Computed values

| Formula | Space group | System | Functional | Remark | Result | expt. |
|---|---|---|---|---|---|---|
| tetragonal B$_{2}$NP | P$\bar{4}$m2, No. 115 | ε$_{biax}$ = +1.2% in the (110) plane | HSE06 hybrid DFT | - | computed smallest direct gap 2.241 eV | - |
| AgInTe2 | I-42d | - | r2SCAN meta-GGA | - | lowest optical phonon at the zone centre (negative if imaginary) 29.06 cm⁻¹ | - |
| orthorhombic Cu$_{2}$GeS$_{2}$Te | Imm2, No. 44 | [010] axis strained uniaxially by +1% | DFT (PBEsol) | without LO-TO splitting | highest zone-center phonon 356 cm-1 | - |
| monoclinic Bi$_{3}$SbO$_{2}$S$_{4}$ | Cm, No. 8 | - | DFT (PBEsol) | without LO-TO splitting | highest zone-center phonon 488 cm-1 | - |
| monoclinic SnPt$_{2}$S$_{2}$TeSe$_{3}$ | Cm, No. 8 | - | r2SCAN+D3(BJ) | - | density 7.578 g/cm³; mean distance to the nearest neighbour 2.494 Å; lattice constant a 13.04 Å; lattice constant b 3.759 Å; lattice constant c 8.549 Å; β of the conventional cell 101.3 ° | - |
| monoclinic ordered Ga$_{0.4}$Al$_{0.6}$P | C2, No. 5 | lattice fixed to that of Ga$_{2}$Al$_{3}$As$_{5}$ | HSE06 hybrid DFT | - | computed smallest direct gap 2.615 eV | - |
| Ag2AlF5 | Immm | - | r2SCAN meta-GGA | - | volume 12.9 Å³/atom | - |
| Cd4ZnSTe4 | Cm | - | r2SCAN meta-GGA | - | hole mass (harmonic mean over directions) 0.232 m_e | - |
| orthorhombic ordered In$_{1.5}$Ga$_{0.5}$NAs | Amm2, No. 38 | - | PET-OMAD-S (machine-learned potential) | - | lowest optical phonon at the zone centre (negative if imaginary) 47.79 cm⁻¹ | - |
| rhombohedral Mg$_{2}$CoZn$_{3}$ | R$\bar{3}$m, No. 166 | - | DFT (PBEsol) | - | density of states within about 0.4 eV of the Fermi level 0.469 states/eV per atom; shear modulus (Hill average) 58.21 GPa; Young's modulus (Hill average) 145.3 GPa; elastic constant C11 167.5 GPa; elastic constant C12 62.13 GPa; elastic constant C13 51.12 GPa | - |
| orthorhombic Mo$_{2}$IrRh | Pmm2, No. 25 | - | DFT (PBEsol) | - | computed band gap 0.00 eV | - |
| orthorhombic Hf$_{3}$NbCN$_{3}$ | Immm, No. 71 | - | DFT (PBEsol) | without LO-TO splitting | highest zone-center phonon 611 cm-1 | - |
| rhombohedral NaInS$_{2}$ | R3m, No. 160 | lattice fixed to that of NaScS$_{2}$ | M06-SX | - | computed band gap 3.03 eV | unstrained NaInS2 (R-3m): band gap 2.3 eV |
| tetragonal ordered Sr$_{0.5}$Ca$_{0.5}$PdSi | P4mm, No. 99 | - | MS-PBEl | - | density of states within about 0.2 eV of the Fermi level 0.585 states/eV per atom | - |
| tetragonal La$_{2}$InTe | P4/mmm, No. 123 | - | r2SCAN meta-GGA | - | resistivity times mean free path, ρλ (in the basal plane) 22.86 10⁻¹⁶ Ω m²; resistivity times mean free path, ρλ (along c) 19.37 10⁻¹⁶ Ω m² | - |
| cubic TiAlCo$_{4}$ | F$\bar{4}$3m, No. 216 | - | r2SCAN meta-GGA | doubtful: two programs disagree under PBEsol | magnetic moment 0.88 μB/atom | - |